Compound; Space group; System; Method; Remark; Result
bare InP (110) substrate; -; "surface P atom (bonded to 3 In, and to Ti of the adsorbate; 0.3 Å below the adsorbate-free surface's top heavy atom) beside the adsorbed product of the step TiCl4 → TiCl3* + Cl*, adsorbed at an areal density of 0.68/nm²"; r2SCAN on r2SCAN+rVV10 geometries; the product may have lower forms; "ground-state Bader charge of P -1.00 e; QTAIM charge of P in the presence of the core hole, including the hole's charge -0.98 e"
vanadium disilicide; P6₂22; P trapped at a vacancy of Si, P adjacent to 5 V and 9 Si; DFT-r2SCAN; -; "Bader charge on P -1.10 e; V_Bader(P) 15.6 Å^3"
ruthenia; P4₂/mnm; P trapped at a vacancy of O, P coordinated to 3 O, host Ru in off-lattice positions; DFT-r2SCAN; run without spin, though r2SCAN would give the crystal moments; "Bader charge on P 2.80 e; V_Bader(P) 5.6 Å^3"
bare amorphous Al₂O₃ substrate; -; P atom (bonded to 3 H, and to Al of the surface) of intact adsorbed PH3, adsorbed at an areal density of 0.90/nm²; r2SCAN on r2SCAN+rVV10 geometries; one small patch, and a learned potential made the glass; "ground-state Bader charge of P 1.37 e; QTAIM charge of P in the presence of the core hole, including the hole's charge 0.22 e; core-hole-induced increase in the adsorbate's Bader electron count (overestimates CT) 0.18"
zinc-blende gallium monophosphide; -; Rh-on-Ga substitution (RhGa), charge +2, atom: P with 1 Rh at 2.27 Å and 3 Ga at 2.42 to 2.43 Å, 2.3 Å from the defect; DFT-r2SCAN; -; "ground-state Bader charge of P -0.48 e; change in P Bader charge relative to the perfect crystal 0.32 e"